- rhombohedral CuInAl₃GaO₈ (No. 160), biaxially strained by -1.5% in the (0001) plane, cell otherwise fixed: HSE06 lowest optical phonon frequency at Γ (imaginary shown as negative) 115.3 cm-1